Simulation summary

Formula & System & Method & Remark & E$_{sol}$ (α-cristobalite in, m-HfO$_{2}$ out) [eV per Si] \\
\hline
a free-standing (-111) film of 6 cation layers cut from monoclinic (P21/c) Hf0.5Zr0.5O2 & Hf and Zr in alternate planes, with 2 H2O taken up on each face, doped with 1 Si for Hf per 44 Å² cell, dopants in the second cation layer at the face with the higher vacuum level before doping & r2SCAN on r2SCAN+rVV10 geometries & not checked against measurements & 1.787 \\